First-principles data

Calculations on C2H2Cl4 in P21/c (at 1 GPa) with MS1 yield a calculated band gap Eg of 5.82 eV.
Calculations on Hg3Pb3S2Se4 in Cm, No. 8 with mBJ yield an electron effective mass of 0.41 m_0.
Calculations on body-centered cubic W ([110] axis strained uniaxially by -1%) with DFT (LDA) yield a calculated band gap Eg of 0.00 eV. Measurements on unstrained W (Im-3m) find a band gap of 0 eV (a metal, no gap).
With MACE-MPA-0 (machine-learned potential), we obtain for Al2GaC in P6_3/mmc, No. 194 a Hill shear modulus of 36.99 GPa, a VRH Young's modulus of 96.93 GPa, a single-crystal elastic constant C11 of 175.6 GPa, a single-crystal elastic constant C12 of 58.20 GPa, a single-crystal elastic constant C13 of 26.27 GPa and a single-crystal elastic constant C33 of 194.7 GPa.
Calculations on Bi4SeSTe4 in C2/m, No. 12 (C2/m-ordered, unlike-pair fraction 100%) with PET-MAD-S 1.6+D3(BJ) (machine-learned potential) yield a mean atomic volume of 32.4 Å^3/atom.
Calculations on CdMg2CaSe4 in Fmmm, No. 69 with SCAN+rVV10 yield an electron effective mass of 0.32 m_0.
With DFT (LDA), we obtain for SnGaMg5Ca in C2/c, No. 15 a mean atomic volume of 23.6 Å^3/atom.
With DFT-PBEsol, we obtain for Sn3Cu2Ag2Pd5 in Imm2, No. 44 ([001] axis strained uniaxially by +1.2%) a near-Fermi-level density of states (DOS, window half-width ≈ 0.4 eV) of 0.379 states/eV per atom, a strain energy per atom of 0.318 meV per atom and a σ_uniaxial (tensile > 0) of 0.690 GPa.
Calculations on TiHf3P4 in P3m1, No. 156 with PBEsol+DMFT yield a maximum long-time d-shell magnetic moment in the paramagnetic phase of 0.060 Bohr magnetons, a maximum short-time (τ = 0) d-shell moment of 1.604 Bohr magnetons and a quasiparticle mass renormalization of 1.065.
With DFT-PBEsol, we obtain for TiPdSi in P-62m a vt (polycrystal) of 3.558 km s⁻¹ and a Debye temperature (elastic) of 484.6 K.
With mTASK, we obtain for chalcopyrite-type CuPN2 ([001] axis strained uniaxially by -2.4%) a calculated band gap Eg of 2.38 eV.
With HSE06+D3, we obtain for C4H12Br6O4Ta2 in P-1, No. 2 (-4.5% equibiaxial strain in (001)) a calculated smallest valence-to-conduction band gap at the same k-point of 3.618 eV, a strain energy per atom of 6.057 meV per atom and a direction-averaged in-plane stress σip (positive for tension) of -1.431 GPa.
Calculations on C10H8I2N2Pt in C2/c, No. 15 (at p = 4 GPa) with r²SCAN+D3(BJ) yield a lattice parameter a of 16.35 Å, a lattice constant b of 9.453 Å, a c of 6.713 Å, a crystallographic density Dx of 4.063 g/cc, a mean nearest-neighbour distance of 1.298 Å and a d_min(N–first shell) of 1.338 Å.
Calculations on FeWCl7 in P1 with DFT (LDA) yield a magnetic moment of 0.33 μB per atom.
Calculations on chlorothiazide (C7H6ClN3O4S2) in P1, No. 1 with rVV10 (remark: doubtful: the cell isn't fully relaxed) yield a calculated band gap Eg of 3.31 eV.
With PET-OMat-S (machine-learned potential), we obtain for Al6Zn6ScY2 in Fmmm, No. 69 ([001] axis strained uniaxially by -2.4%) a mean atomic volume of 18.0 Å^3/atom.
Calculations on ZnAuCsSe2 in Cmme, No. 67 with MACE-MPA-0 (machine-learned potential) (remark: without LO-TO splitting) yield a highest phonon wavenumber at q = 0 (without LO–TO splitting) of 216 cm⁻¹.
With DFT-PBEsol, we obtain for bcc Fe in Im-3m, No. 229 (parallel magnetic moments) a magnetic moment of 2.13 μB per atom. Measurements on Fe (Im-3m) find a saturation moment per atom of 2.22 μB (bulk).
Calculations on GeSi13 in Cm, No. 8 ([010] axis strained by +1.6%, remaining dimensions unchanged) with DFT-PBEsol yield an electron effective mass of 0.27 m_0.
With DFT-PBEsol, we obtain for Zn4Ag4Li in I4/mmm, No. 139 a mean atomic volume of 15.0 Å^3/atom.
With r²SCAN+D3(BJ), we obtain for Pt2Sn2VTe10 in P-3m1, No. 164 a magnetic moment of 0.11 μB per atom.
With DFT-r2SCAN, we obtain for Al5TaTi4 in P4/mmm, No. 123 (-1.6% equibiaxial strain in (001)) an out-of-plane strain ε⊥ for the (001) orientation of 1.525 %.
Calculations on AuPt4Hf5 in P4/mmm, No. 123 (at the lattice parameters of Ti5Pt4Au) with HLE17 yield a calculated band gap Eg of 0.00 eV.
With PET-MAD-S 1.6 (machine-learned potential), we obtain for Zn5SrTe6 in C2/m, No. 12 a lowest optical phonon frequency at Γ (imaginary shown as negative) of -44.77 cm⁻¹.